Calculated properties

TASK on r2SCAN geometries run on Ge (Fd-3m) with Al on 1.56% of the Ge sites (6.8×10²⁰ cm⁻³), periodic array of neutral dopants, at the undoped r2SCAN lattice, no spin-orbit coupling, conduction band edge taken at L (remark: the same calculation in HSE06 missed its lab check; the band edge that is followed isn't the host's outermost in this method) finished: theoretical change in the band gap on doping (between the host-like band edges) = -0.008 eV